- MgNi4Ge (space group P-6m2, no. 187), P = 15 GPa: DFT-LDA average DOS within approximately ±0.2 eV of the Fermi level 0.568 states/eV per atom
- MoCrC2 (space group P-3m1): r2SCAN meta-GGA average DOS within approximately ±0.2 eV of the Fermi level 0.433 states/eV per atom, average electron speed at the Fermi level 3.009 10⁵ m/s